Simulation summary

| formula | theory | modulus of the imaginary harmonic frequency of the transition structure [cm⁻¹] | internuclear distance of the partially broken C-H bond in the activated complex [angstrom] | internuclear distance of the partially broken Ti-C bond in the activated complex [angstrom] | interatomic distance between titanium and hydrogen in the transition state, for the bond that forms [angstrom] |
|---|---|---|---|---|---|
| gas-phase reaction Ti(nPr)Cl3 → TiHCl3 + propene | PBE0-D3(BJ) | 108 | 1.962 | 2.483 | 1.665 |